Simulation summary

PBEsol on r2SCAN geometries predicts that Ta_i in amorphous Ir45Ta55 (relaxed from the largest voids, site-averaged) (remark: the same calculation in r2SCAN missed its lab check; a learned potential made the glass; other atoms move most in some hops; single hops understate the barrier to diffusion) has an activation energy of the lowest-barrier elementary jump of 1.55 eV.

r2SCAN on HSE06 geometries predicts that Al on Hf's site next to La on Zr's site in HfZrO4 (space group Pc) (polar orthorhombic phase, Hf and Zr in alternate (001) planes, charge -1, spin 1/2, about C1 symmetry, nucleus: La with 8 O at 2.32 to 2.75 Å, part of the defect, 2.5 Å from the atom with the most spin) (remark: this charge is never the stable one; the isotropic part lacks core polarization) has a ¹³⁹La Fermi contact hyperfine coupling of 47.1 MHz and a b(¹³⁹La) (A∥ = a_iso + 2b) of 19.1 MHz.

r²SCAN predicts that diffusion of the pair of substitutional Cl and a vacancy on Al sites along the coincidence interface of Al3Sc(111) with O-terminated α-quartz SiO2(0001) (near-coincidence 3:4 cell, rotated through 30°, SiO2 layer under 1.7% and 1.7% in-plane strain) (remark: this method missed its lab check; an idealized interface; a lower structure may exist) has a migration activation energy E_a,m parallel to [10-1] of 2.83 eV, a migration activation energy E_a,m parallel to [-12-1] of 2.83 eV, a lowest activation energy for migration along the boundary minus that in the bulk of 1.24 eV and a migration barrier in the easiest direction minus the bulk's, plus the segregation energy of -3.49 eV.

rev-vdW-DF2 predicts that solid W(C5H5)(allyl)(CO)2 (molecular crystal, P21/c, Z = 8 per primitive cell, hypothetical packing taken from the Cr analogue, ordered model of a disordered structure) (remark: this method missed its lab check on differences between like compounds; this functional's sublimation energies depend on the pseudopotentials) has an electronic sublimation energy (no vibrational corrections) of 100.8 kJ/mol, a heat of sublimation at 298 K (approximated as static energy − 2RT) of 95.9 kJ/mol, an energy required to separate the crystal into isolated molecules frozen at their crystal geometry of 104.1 kJ/mol and an energy of the gas-phase optimised molecule relative to the isolated molecule in its crystal conformation of -3.2 kJ/mol.

HSE06 ΔSCF on r2SCAN+rVV10 geometries predicts that a surface Zr atom (bonded to 6 O, and to N of the adsorbate; 1.6 Å below the adsorbate-free surface's top heavy atom) beside intact adsorbed NH3 on hydroxylated m-ZrO2(-111) at a bridging OH coverage of 4.5 nm⁻² (adsorbed at a surface density of 0.75 × 10¹⁴ per cm²) (remark: its lab check passed, but had no case like this; a bond of the surface opens; less sure for a transition metal in a compound) has a Zr 3d5/2 core-level shift with respect to the substrate line of -0.35 eV.

r²SCAN gives cleavage on the (110) plane of CoAl (space group Pm-3m) (cut between atomic planes 1.99 Å apart, with Co and Al outermost on both sides) (remark: alternating moments, which are left out, would lower it) a cohesive stress at a rigid separation of 0.15 Å of 21.2 GPa, a cohesive stress at a rigid separation of 0.3 Å of 32.8 GPa, a cohesive stress at a rigid separation of 0.45 Å of 37.5 GPa, a cohesive stress at a rigid separation of 0.53 Å of 38.1 GPa, a cohesive stress at a rigid separation of 0.6 Å of 37.7 GPa and a cohesive stress at a rigid separation of 0.8 Å of 34.3 GPa.

transition-state theory on r2SCAN+rVV10 gives the reaction Si-CH3 + H2S → Si-SH + CH4 of one molecule with one Si-CH3 bond in a-SiC:H with 42 at.% H (modeled as Si40C44H60) (single 1.85 Å bond chosen for low E_TS, 4 C around the attacked Si, 3 H and 1 Si around the leaving C, whose other bonds make 105°, 111° and 116° with this one) (remark: not checked against measurements; the glass is a bond-switching model; may be several orders of magnitude too high; no tunnelling or back reaction) a log10 of the rate constant in s⁻¹ from the pre-reaction complex at 25 °C of -17.6 and a log10 per-bond rate (s⁻¹, equilibrated with 1 bar of gas, 25 °C) of -28.3.

PBEsol on r2SCAN geometries gives one impact of a neutral 75 eV Ar atom on clean (0001) surface of ruthenium (incident along the normal, aimed at a point 0.1 Å from the middle of the widest gap between the top atoms, trajectory axis 1.46 Å from a surface-top Ru and 1.58 Å from another surface-top Ru, slab temperature 0 K, at maximum force on the projectile) (remark: not checked against measurements; one trajectory, not a mean) a potential energy change ΔE_pot from the resting slab and far-off projectile of 43.66 eV.

DD-PBE0 on HSE06 geometries gives an Y(Hf)-Li(i) pair in monoclinic hafnium oxide (space group P2_1/c, monoclinic) (charge -1, spin 1/2, about C1 symmetry, nucleus: Hf with 7 O at 2.05 to 2.26 Å, 5.62 Å from the atom with the most spin) (remark: hardly checked against measurements for such a metal; this charge is never the stable one; the orbital term is left out, and may be large; the isotropic part lacks core polarization) a ¹⁷⁷Hf isotropic hyperfine parameter a_iso of 18.0 MHz and a ¹⁷⁷Hf anisotropic hyperfine parameter b (A∥ = a + 2b) of -0.45 MHz.

HSE06 on r2SCAN geometries predicts that an In atom (bonded to 5 O; to 4 O without the defect; 3.72 Å from the defect) at an O vacancy holding one H (charge -1; as H on metal; the missing O was bonded to 2 In and 2 Zn; nearest metals Zn at 1.8 Å, In at 2.3 Å, In at 2.4 Å, Zn at 2.7 Å and Zn at 3.6 Å) in amorphous InZnO_x (In/Zn = 1/5) (remark: such values missed their lab check, which had only other elements; a learned potential made the glass; it may ionize in a larger cell; metals trap two of the electrons, and in HSE06 such forms are almost never as stable as charge +1) has a ¹¹⁵In quadrupole coupling C_Q (eQV_zz/h) of -244 MHz.

r2SCAN on r2SCAN+rVV10 geometries gives an O atom (in C9H21O3Ti; bonded to C and Ti, and to In of the surface; one of 2 alike) of the adsorbed product of the step O-H* + Ti(OiPr)4 → O-Ti(OiPr)3* + iPrOH on hydroxylated (111) surface of bixbyite-type In2O3 with a bridging OH coverage of 3.4 nm⁻² (adsorbed at a surface density of 0.56 × 10¹⁴ per cm²) (remark: the product may have lower forms) a ground-state partial charge on O from Bader analysis of -1.19 e, a Bader atomic charge q(O) in the core-hole final state, hole charge counted of -0.72 e and a number of electrons gained by the adsorbate on core-hole formation from Bader analysis, which overestimates the charge transfer of 0.23.

CCSD(T)//ωB97X-D3(BJ) predicts that the gas-phase reaction RuH2(O)F2 + H2 → RuH3(O)F + HF (remark: the same calculation in ωB97M-V missed its lab check on transition metals' reaction enthalpies; a species has a lower, rearranged form) has an enthalpy change from reactants to products at 298 K of -47.8 kJ/mol.

LDA predicts that anatase TiO2 with 1 Sc for Ti and 1 P for Ti in 16 formula units (lowest arrangement found, stress-free, space group P1, the ideal anatase cell's axes a ≤ b) (remark: not checked against measurements) has a length of lattice vector a of 3.678 Å, a b-axis length of 3.788 Å, a lattice parameter c of 9.620 Å, a volume per formula unit of 33.51 Å3 and a maximum deviation from 90° of the angles between lattice vectors of 0.1 deg.

r²SCAN predicts that a Br(i) center in c-boron nitride (minimum-energy geometry along the jump path) (remark: not checked against measurements) has a relaxation volume for q = +1, E_F at the VBM of 23.9 Å3 and a trace of the relaxation volume tensor for q = +1, E_F at the CBM of 24.4 Å3.

HSE06-D3(BJ)//r2SCAN+rVV10 with a ωB97M-V cluster correction predicts that the etch step (*O)SiF3 + HF(g) + H2O(g) → *OH + H2O(g) + SiF4(g) (HF breaking the last Si-O back bond, with H2O as the proton's relay) on SiO2(101) surface in the α-cristobalite phase with a silanol number of 4.9 OH/nm² (single silanols) (in-plane cell area of 1.63 nm²) (remark: r2SCAN+rVV10 missed its lab check on barriers; a barrierless path may exist; a higher saddle may lie on the way; the saddle covers only a later part of the step; the saddle covers only part of the step) has an activation energy from the adsorbed state of 0.56 eV, a barrier height relative to the separated reactants of -0.67 eV, a reverse activation energy relative to the adsorbed products of 0.37 eV and an overall E_a (max. rise from any state to a later one, incl. desorption) of 1.32 eV.

r²SCAN gives a Zn atom (bonded to 4 O; 3.74 Å from the defect) at an O vacancy with one H 3.9 Å away (charge -1; as H on metal; the missing O was bonded to 1 Ga and 3 Zn; the metals nearest to the vacant site are Zn at 1.5 Å, Zn at 1.6 Å, Zn at 1.8 Å, Zn at 2.0 Å and Zn at 3.3 Å) in amorphous Ga-Zn oxide (Ga:Zn = 1:2) (remark: such values missed their lab check; a learned potential made the glass; metals trap two of the electrons, and in HSE06 such forms are almost never as stable as charge +1) a ⁶⁷Zn quadrupole coupling C_Q (eQV_zz/h) of -20.9 MHz and an EFG asymmetry parameter η of 0.29.

LDA predicts that a CuInP2S6-type monolayer of CuBiP2Se6 at the transition state of uniform reversal with its dipole like the polar form's (polarization up, applied field D/ε0 normal to the layer, positive upward, frozen atoms) (remark: not checked against measurements) has an energy relative to its polar form at -2 V/nm of 30.64 meV per 10-atom cell, an energy relative to its polar form at -1 V/nm of 33.58 meV per 10-atom cell, an energy relative to its polar form at -0.4 V/nm of 35.39 meV per 10-atom cell, an energy relative to its polar form at 0 V/nm of 36.61 meV per 10-atom cell, an energy relative to its polar form at 0.4 V/nm of 37.84 meV per 10-atom cell and an energy relative to its polar form at 1 V/nm of 39.73 meV per 10-atom cell.

HSE06 at r2SCAN's lattice predicts that a N(P)-Vac(P) pair in zinc-blende gallium phosphide (charge +3, Cs symmetry, local vibrational mode: the highest of 3, mainly a stretch of Ga-N) has a harmonic frequency calculated in the 64-atom host supercell with one k-point of 582 1/cm.

DD-PBE0 predicts that H_i in a-In-Ga-Zn-O (In:Ga:Zn = 5:1:6) (162-atom supercell, sample 6) (remark: a learned potential made the glass; the activation energy is too high, to judge by measurements) has a long-range migration barrier from the lowest-energy site, charge state +1 of 1.01 eV.

HSE06 predicts that a N(O)-Vac(In) pair in monoclinic IGZO (space group P2/m, monoclinic) (Ga and Zn ordered in rows, charge -1, spin 1/2, on the In site with 6 O at a mean 2.19 Å and the O site with 1 Ga and 3 In at a mean 2.15 Å, about C1 symmetry, nucleus: N with 1 O at 1.35 Å, 1 Ga at 2.00 Å and 1 In at 2.23 Å, part of the defect and with the most spin) (remark: this charge is never the stable one; the sign means little, as η is near 1) has a ¹⁴N quadrupole coupling constant e²qQ/h of -4.71 MHz and an EFG asymmetry parameter η of 0.90.

DD-PBE0 on HSE06 geometries gives an Y(C) center in cubic diamond (carbon) (q = 0, S = 1/2, approximate Cs symmetry) a combined contribution of all carbon atoms to the net spin magnetisation of 0.88 electrons and a combined contribution of all yttrium atoms to the net spin magnetisation of 0.12 electrons.

RPBE on rescaled rev-vdW-DF2 geometries gives the TiSi(210) slab with one Cu atom substituted at the Ti site 0.4 Å below its Si/Ti-terminated surface (lattice constants b < c < a) (remark: the same calculation in rev-vdW-DF2 missed its lab check on pure metals) a ΔE_sub (Cu from Cu(s), Ti to Ti(s)) of 1.31 eV and a solute segregation energy (zero at the corresponding site 5.1 Å deep, negative where this site is more stable) of -1.44 eV.

B3LYP-D4/C-PCM with no outer waters gives aqueous [Co(C5HF6O2)(H2O)4]⁺ (octahedral, quartet, ligand bound by 2 carbonyl O; ligand, in any protonation state: hexafluoroacetylacetonate) a highest vibrational wavenumber in the harmonic approximation of 3827 1/cm.

r²SCAN predicts that a Zn atom (bonded to 4 O; 2.70 Å from the defect) at an O vacancy holding two H (charge +2; as one H on metal and a hydroxyl; the missing O was bonded to 1 Ga and 3 Zn; nearest metals Zn at 1.9 Å, Zn at 2.0 Å, Zn at 2.3 Å, Ga at 3.1 Å and Zn at 3.4 Å) in amorphous In-Ga-Zn-O (In:Ga:Zn = 2:1:3) (remark: such values missed their lab check; a learned potential made the glass) has a ⁶⁷Zn quadrupole coupling C_Q (eQV_zz/h) of -21.3 MHz and an EFG asymmetry parameter η of 0.29.

G0W0@ωB97X-D3(BJ)//ωB97X-D3(BJ) predicts that gaseous PhNO2 (name: nitrobenzene) (remark: not checked against measurements) has a vertical ionization energy from occupied level 21 (counted from the HOMO, degenerate levels as one) of 37.6 eV.

HSE06 on r2SCAN geometries gives an O atom (bonded to 3 In; to 3 In and 1 Ga without the defect; 2.15 Å from the defect) at an O vacancy holding one H (charge +1; as H on metal; the missing O was bonded to 3 In and 1 Ga; nearest metals Ga at 1.9 Å, In at 2.1 Å, In at 2.3 Å, In at 2.7 Å and In at 3.6 Å) in amorphous InGaO_x (In/Ga = 1/2) (remark: such values missed their lab check; a learned potential made the glass) a ¹⁷O quadrupolar coupling constant C_Q of 5.02 MHz.

HSE06 predicts that a Mg(Si)-O(i) pair in 4H-silicon carbide (4H polytype, charge +1, spin 1/2, on the quasi-cubic site of Si, about C1 symmetry, nucleus: Si with 4 C at 1.86 to 1.88 Å, 1.86 Å from the atom with the most spin, the lower in isotropic coupling's size of 2 such) (remark: the isotropic part lacks core polarization) has a ²⁹Si principal hyperfine coupling constant (smallest in magnitude) of 28.5 MHz, an intermediate-magnitude principal value of the ²⁹Si hyperfine tensor of 29.1 MHz and a silicon-29 hyperfine interaction along the principal axis of strongest coupling of 30.5 MHz.

r²SCAN predicts that a Sb(Ge)-Si(Ge) pair in rutile germanium dioxide (space group P4_2/mnm, tetragonal) (charge +1, atom: O with 1 Si at 1.81 Å, 1 Ge at 1.96 Å and 1 Sb at 1.96 Å, 1.8 Å from the defect) has a ground-state q_Bader(O) of -1.39 e and a shift in the QTAIM atomic charge of O from its value in the defect-free crystal of -0.10 e.

r2SCAN with HSE06 band edges predicts that a Mo(i) center in C-type scandium oxide (at the chemical-potential limit giving the lowest formation energy, Δμ(Mo) = 0 eV (elemental reference)) (remark: a lower state may be missing; an unsure finite-size correction; not checked against measurements) has an E_form at the VBM (q = +6) of -8.67 eV, an E_form at the VBM (q = +5) of -7.74 eV, an E_form at the VBM (q = +4) of -6.42 eV, an E_form at the VBM (q = +3) of -4.79 eV and a formation energy (E_F = E_g/2) of 3.75 eV.

harmonic transition-state theory on RPBE//rev-vdW-DF2 gives the reaction Ir(C2H4)2(Cp)* + O* → Ir(cyclo[CCHCHCHCH])(C2H4)2* + OH* on Ir(111) (remark: an adsorbate's ring lies on the surface, and has nearly left its metal; a lower path, on which other bonds change too, may exist) a log10 of the reverse rate constant in s⁻¹ at 300 °C, per site at unit coverages of -3.7.

r²SCAN gives Ca migration by the vacancy mechanism in TaN (space group P-62m) (on Ta's site, paired with a vacancy of Ta) a Bader atomic charge of calcium in the transition-state configuration of 1.34 e, a m_Ca at the TS of 0 Bohr magnetons, a transition-state relaxation volume of 6.3 Å3 and a nearest calcium-nitrogen distance at the transition state of 2.23 Å.

HSE06-D3(BJ)//r2SCAN+rVV10 predicts that the etch step PF3(g) → F (on 1 Si) + PF2 (on 1 Si), with the surface's Si-Si and Si-Si parted, and Si-Si formed (PF3 breaking its P-F bond) on bare Si(111), with adatoms and rest atoms (2×2) (1.54 nm² cell) (remark: not checked against measurements) has a binding energy of the reactant on the surface before reaction (negative if bound) of -0.42 eV, a reaction energy relative to the separated reactants of -1.91 eV and a reaction energy ΔE for the same dissociation step (most stable product found relative to the isolated reactants, possibly bonded differently than in the equation) of -2.19 eV.